Computed values

Calculations on wurtzite-structure BeO with 41.7% of its cation sites occupied by Zn (σ = 0, monodomain, single SQS configuration, Be28Zn20O48) with DFT (r2SCAN) (remark: not checked against measurements) yield an elastic constant C11 of 287 GPa, an elastic constant C12 of 125 GPa, an elastic constant C13 of 114 GPa, an elastic constant C33 of 330 GPa and an elastic constant C44 of 77 GPa.
With r²SCAN+rVV10, we obtain for ZrO2:Sc (Pca2₁, 6.25% cation-site substitution, 1.56% of O sites vacant for charge balance) (film orientation (001), biaxial strain -3%, alloy model: one Zr30Sc2O63 SQS, domain state: single, tensor axes: 1 = long axis, 3 = P direction from the fluorite reference) (remark: not checked against measurements) an elastic constant C11 of 447 GPa, an elastic constant C22 of 383 GPa, an elastic constant C33 of 423 GPa, an elastic constant C23 of 161 GPa, an elastic constant C13 of 144 GPa and an elastic constant C12 of 220 GPa.
With DFT (r2SCAN), we obtain for wurtzite-structure AlN with 8.33% of its cation sites occupied by Gd (single-domain (0001) epitaxial film, 0% biaxial strain, alloy modeled by one Al44Gd4N48 SQS) (remark: not checked against measurements) an elastic constant C11 of 353 GPa, an elastic constant C12 of 137 GPa, an elastic constant C13 of 112 GPa, an elastic constant C33 of 334 GPa and an elastic constant C44 of 107 GPa.
Calculations on polar orthorhombic (Pca21) HfO2 with Mg on 3.12% of the cation sites and compensating vacancies on 1.56% of the O sites ((001) film at +1% biaxial strain, one quasi-random Hf31MgO63 cell, single domain, axis 1 the long one and 3 along the polarization as counted from fluorite) with DFT (LDA) (remark: not checked against measurements) yield an elastic constant C11 of 370 GPa, an elastic constant C22 of 394 GPa, an elastic constant C33 of 381 GPa, an elastic constant C23 of 127 GPa, an elastic constant C13 of 115 GPa and an elastic constant C12 of 137 GPa.
With r²SCAN+rVV10, we obtain for polar orthorhombic (Pca21) ZrO2 with Ce on 6.25% of the cation sites ((001) film at -1% biaxial strain, one quasi-random Zr30Ce2O64 cell, single domain, axis 1 the long one and 3 along the polarization as counted from fluorite) (remark: not checked against measurements) an elastic constant C11 of 401 GPa, an elastic constant C22 of 386 GPa, an elastic constant C33 of 385 GPa, an elastic constant C23 of 138 GPa, an elastic constant C13 of 127 GPa and an elastic constant C12 of 172 GPa.
With DFT (r2SCAN), we obtain for wurtzite-structure ZnO with 25% of its cation sites occupied by Ca (single-domain (0001) epitaxial film, 0% biaxial strain, alloy modeled by one Zn36Ca12O48 SQS) (remark: not checked against measurements) an elastic constant C11 of 172 GPa, an elastic constant C12 of 112 GPa, an elastic constant C13 of 100 GPa, an elastic constant C33 of 136 GPa and an elastic constant C44 of 35 GPa.
With DFT (r2SCAN), we obtain for Pca2₁ Hf0.5Zr0.5O2 with 6.25% Sn on the cation sites (film orientation (111), biaxial strain 0%, alloy model: one Hf15Zr15Sn2O64 SQS, domain state: single, tensor axes: 1 = long axis, 3 = P direction from the fluorite reference) (remark: not checked against measurements) an elastic constant C11 of 314 GPa, an elastic constant C22 of 391 GPa, an elastic constant C33 of 381 GPa, an elastic constant C23 of 120 GPa, an elastic constant C13 of 78 GPa and an elastic constant C12 of 119 GPa.
With DFT (LDA), we obtain for ZrO2:Lu (Pca2₁, 6.25% cation-site substitution, 1.56% of O sites vacant for charge balance) (film orientation (111), biaxial strain -2%, alloy model: one Zr30Lu2O63 SQS, domain state: single, tensor axes: 1 = long axis, 3 = P direction from the fluorite reference) (remark: not checked against measurements) an elastic constant C11 of 416 GPa, an elastic constant C22 of 395 GPa, an elastic constant C33 of 375 GPa, an elastic constant C23 of 141 GPa, an elastic constant C13 of 155 GPa and an elastic constant C12 of 193 GPa.
With DFT (r2SCAN), we obtain for wurtzite-structure Zn0.67Mg0.33O with 4.17% cation-site occupancy by scandium and 2.08% charge-compensating metal-site vacancies (σ = 0, monodomain, single SQS configuration, Zn29Mg16Sc2O48) (remark: not checked against measurements) an elastic constant C11 of 197 GPa, an elastic constant C12 of 117 GPa, an elastic constant C13 of 99 GPa, an elastic constant C33 of 154 GPa and an elastic constant C44 of 45 GPa.
Calculations on HfO2:(Y,F) in the polar Pca2₁ phase, 12.5% cation-site Y and 6.25% anion-site F (cell and ions relaxed to zero stress, single Hf28Y4O60F4 SQS cell, single-domain state, 1 along the long axis, 3 along P measured from the fluorite phase) with DFT-PBEsol (remark: not checked against measurements) yield an elastic constant C11 of 373 GPa, an elastic constant C22 of 371 GPa, an elastic constant C33 of 369 GPa, an elastic constant C23 of 130 GPa, an elastic constant C13 of 119 GPa and an elastic constant C12 of 148 GPa.
Calculations on Pca2₁ HfO2 with 6.25% Ti on the cation sites (film orientation (001), biaxial strain +2%, alloy model: one Hf30Ti2O64 SQS, domain state: single, tensor axes: 1 = long axis, 3 = P direction from the fluorite reference) with DFT (r2SCAN) (remark: not checked against measurements) yield an elastic constant C11 of 150 GPa, an elastic constant C22 of 365 GPa, an elastic constant C33 of 362 GPa, an elastic constant C23 of 105 GPa, an elastic constant C13 of 34 GPa and an elastic constant C12 of 36 GPa.
With DFT (LDA), we obtain for Pca2₁ ZrO2 with 9.38% Ti on the cation sites (cell and ions relaxed to zero stress, single Zr29Ti3O64 SQS cell, single-domain state, 1 along the long axis, 3 along P measured from the fluorite phase) (remark: not checked against measurements) an elastic constant C11 of 333 GPa, an elastic constant C22 of 375 GPa, an elastic constant C33 of 355 GPa, an elastic constant C23 of 114 GPa, an elastic constant C13 of 88 GPa and an elastic constant C12 of 128 GPa.
Calculations on HfO2:Co (Pca2₁, 9.38% cation-site substitution, 4.69% of O sites vacant for charge balance) (cell and ions relaxed to zero stress, single Hf29Co3O61 SQS cell, single-domain state, 1 along the long axis, 3 along P measured from the fluorite phase) with hybrid DFT (HSE06) (remark: not checked against measurements) yield an elastic constant C11 of 326 GPa, an elastic constant C22 of 378 GPa, an elastic constant C33 of 381 GPa, an elastic constant C23 of 125 GPa, an elastic constant C13 of 104 GPa and an elastic constant C12 of 130 GPa.
Calculations on polar orthorhombic ZrO2 (space group Pca2₁) ((011) film, +2% biaxial strain, single domain, axis 1 = long axis, axis 3 ∥ P (fluorite reference)) with DFT (LDA) (remark: not checked against measurements) yield an elastic constant C11 of 331 GPa, an elastic constant C22 of 361 GPa, an elastic constant C33 of 357 GPa, an elastic constant C23 of 116 GPa, an elastic constant C13 of 97 GPa and an elastic constant C12 of 127 GPa.
With DFT-PBEsol, we obtain for wurtzite-structure Al0.67Sc0.33N with 2.08% of its cation sites occupied by B (σ = 0, monodomain, single SQS configuration, Al31Sc16BN48) (remark: not checked against measurements) an elastic constant C11 of 291 GPa, an elastic constant C12 of 147 GPa, an elastic constant C13 of 132 GPa, an elastic constant C33 of 184 GPa and an elastic constant C44 of 98 GPa.
With hybrid DFT (HSE06), we obtain for wurtzite Al0.67Sc0.33N with Mg on 4.17% of the cation sites and Si on 4.17% of the cation sites (stress-free, one quasi-random Al28Sc16Si2Mg2N48 cell, single domain) (remark: not checked against measurements) an elastic constant C11 of 308 GPa, an elastic constant C12 of 145 GPa, an elastic constant C13 of 132 GPa, an elastic constant C33 of 205 GPa and an elastic constant C44 of 101 GPa.
With r²SCAN+rVV10, we obtain for wurtzite-structure Zn0.67Mg0.33O with 2.08% cation-site occupancy by cerium and 2.08% charge-compensating metal-site vacancies (σ = 0, monodomain, single SQS configuration, Zn30Mg16CeO48) (remark: not checked against measurements) an elastic constant C11 of 186 GPa, an elastic constant C12 of 110 GPa, an elastic constant C13 of 97 GPa, an elastic constant C33 of 185 GPa and an elastic constant C44 of 38 GPa.
Calculations on wurtzite AlN with Sc on 33.3% of the cation sites, with the dopants confined to every second basal plane (stress-free, Al32Sc16N48 cell, single domain) with hybrid DFT (HSE06) yield an elastic constant C11 of 313 GPa, an elastic constant C12 of 136 GPa, an elastic constant C13 of 131 GPa, an elastic constant C33 of 237 GPa and an elastic constant C44 of 92 GPa.
Calculations on wurtzite-structure ZnO with 4.17% of its cation sites occupied by Ca (σ = 0, monodomain, single SQS configuration, Zn46Ca2O48) with DFT-PBEsol (remark: not checked against measurements) yield an elastic constant C11 of 197 GPa, an elastic constant C12 of 121 GPa, an elastic constant C13 of 109 GPa, an elastic constant C33 of 201 GPa and an elastic constant C44 of 35 GPa.
Calculations on HfO2:Dy (Pca2₁, 18.8% cation-site substitution, 4.69% of O sites vacant for charge balance) (cell and ions relaxed to zero stress, single Hf26Dy6O61 SQS cell, single-domain state, 1 along the long axis, 3 along P measured from the fluorite phase) with DFT (r2SCAN) (remark: not checked against measurements; the polar phase is strongly distorted) yield an elastic constant C11 of 341 GPa, an elastic constant C22 of 396 GPa, an elastic constant C33 of 395 GPa, an elastic constant C23 of 133 GPa, an elastic constant C13 of 112 GPa and an elastic constant C12 of 124 GPa.
With r²SCAN+rVV10, we obtain for Hf0.5Zr0.5O2:Ca (Pca2₁, 9.38% cation-site substitution, 4.69% of O sites vacant for charge balance) (cell and ions relaxed to zero stress, single Zr15Hf14Ca3O61 SQS cell, single-domain state, 1 along the long axis, 3 along P measured from the fluorite phase) (remark: not checked against measurements; a more distorted form of the stress-free polar phase is lower) an elastic constant C11 of 298 GPa, an elastic constant C22 of 344 GPa, an elastic constant C33 of 374 GPa, an elastic constant C23 of 128 GPa, an elastic constant C13 of 113 GPa and an elastic constant C12 of 151 GPa.
Calculations on wurtzite AlN co-doped with Ca (16.7% of cation sites) and Zr (16.7% of cation sites) (single-domain (0001) epitaxial film, -1% biaxial strain, alloy modeled by one Al32Ca8Zr8N48 SQS) with DFT-PBEsol (remark: not checked against measurements) yield an elastic constant C11 of 258 GPa, an elastic constant C12 of 133 GPa, an elastic constant C13 of 118 GPa, an elastic constant C33 of 220 GPa and an elastic constant C44 of 69 GPa.
With hybrid DFT (HSE06), we obtain for oxygen-deficient, strontium-doped ZrO2 in the polar Pca21 structure (compensating vacancies on 3.12% of O sites, dopants on 6.25% of cation sites and filling adjacent cation layers one by one along the c axis) (no applied stress, Zr30Sr2O62 model cell, single-domain crystal, axis convention: 1 the longest axis, 3 parallel to P on the fluorite-referenced branch) (remark: not checked against measurements) an elastic constant C11 of 327 GPa, an elastic constant C22 of 365 GPa, an elastic constant C33 of 375 GPa, an elastic constant C23 of 126 GPa, an elastic constant C13 of 103 GPa and an elastic constant C12 of 130 GPa.
With DFT (LDA), we obtain for polar orthorhombic (Pca21) HfO2 with Sr on 3.12% of the cation sites and compensating vacancies on 1.56% of the O sites ((111) film at +3% biaxial strain, one quasi-random Hf31SrO63 cell, single domain, axis 1 the long one and 3 along the polarization as counted from fluorite) (remark: not checked against measurements) an elastic constant C11 of 285 GPa, an elastic constant C22 of 371 GPa, an elastic constant C33 of 375 GPa, an elastic constant C23 of 115 GPa, an elastic constant C13 of 88 GPa and an elastic constant C12 of 116 GPa.
Calculations on wurtzite ZnO with Mg on 16.7% of the cation sites ((0001) film at +1% biaxial strain, one quasi-random Zn40Mg8O48 cell, single domain) with DFT (LDA) (remark: not checked against measurements) yield an elastic constant C11 of 214 GPa, an elastic constant C12 of 128 GPa, an elastic constant C13 of 115 GPa, an elastic constant C33 of 201 GPa and an elastic constant C44 of 42 GPa.
Calculations on wurtzite AlN with Y on 8.33% of the cation sites ((0001) film at +1% biaxial strain, one quasi-random Al44Y4N48 cell, single domain) with DFT-PBEsol (remark: not checked against measurements) yield an elastic constant C11 of 321 GPa, an elastic constant C12 of 126 GPa, an elastic constant C13 of 112 GPa, an elastic constant C33 of 278 GPa and an elastic constant C44 of 105 GPa.
Calculations on wurtzite AlN with 16.7% La on the cation sublattice, the La atoms filling neighboring basal planes in turn (unstrained single-domain Al40La8N48 supercell) with DFT (r2SCAN) (remark: not checked against measurements) yield an elastic constant C11 of 285 GPa, an elastic constant C12 of 116 GPa, an elastic constant C13 of 101 GPa, an elastic constant C33 of 278 GPa and an elastic constant C44 of 19 GPa.
Calculations on HfO2:(Ta,N) in the polar Pca2₁ phase, 6.25% cation-site Ta and 3.12% anion-site N (cell and ions relaxed to zero stress, single Hf30Ta2O62N2 SQS cell, single-domain state, 1 along the long axis, 3 along P measured from the fluorite phase) with DFT-PBEsol (remark: not checked against measurements) yield an elastic constant C11 of 390 GPa, an elastic constant C22 of 402 GPa, an elastic constant C33 of 398 GPa, an elastic constant C23 of 134 GPa, an elastic constant C13 of 118 GPa and an elastic constant C12 of 150 GPa.
With DFT (r2SCAN), we obtain for charge-compensated Al/Sc co-doped polar orthorhombic HfO2 (Pca2_1) with Al on 6.25% and Sc on 6.25% of cation sites and vacancies on 3.12% of O sites (cell and ions relaxed to zero stress, single Hf28Al2Sc2O62 SQS cell, single-domain state, 1 along the long axis, 3 along P measured from the fluorite phase) (remark: not checked against measurements) an elastic constant C11 of 304 GPa, an elastic constant C22 of 376 GPa, an elastic constant C33 of 395 GPa, an elastic constant C23 of 132 GPa, an elastic constant C13 of 80 GPa and an elastic constant C12 of 114 GPa.
Calculations on polar orthorhombic Hf0.5Zr0.5O2 (space group Pca2₁) (cell and ions relaxed to zero stress, single Hf16Zr16O64 SQS cell, single-domain state, 1 along the long axis, 3 along P measured from the fluorite phase) with hybrid DFT (HSE06) (remark: not checked against measurements) yield an elastic constant C11 of 370 GPa, an elastic constant C22 of 415 GPa, an elastic constant C33 of 407 GPa, an elastic constant C23 of 133 GPa, an elastic constant C13 of 105 GPa and an elastic constant C12 of 141 GPa.
With r²SCAN+rVV10, we obtain for wurtzite Al0.75Sc0.25N with Hf on 8.33% of the cation sites and C on 8.33% of the anion sites (stress-free, one quasi-random Al32Sc12Hf4C4N44 cell, single domain) (remark: not checked against measurements) an elastic constant C11 of 310 GPa, an elastic constant C12 of 157 GPa, an elastic constant C13 of 130 GPa, an elastic constant C33 of 228 GPa and an elastic constant C44 of 108 GPa.
Calculations on wurtzite ZnO with 8.33% of the anions replaced by Se (unstrained single-domain Zn48O44Se4 supercell) with DFT-PBEsol (remark: not checked against measurements) yield an elastic constant C11 of 184 GPa, an elastic constant C12 of 110 GPa, an elastic constant C13 of 100 GPa, an elastic constant C33 of 208 GPa and an elastic constant C44 of 34 GPa.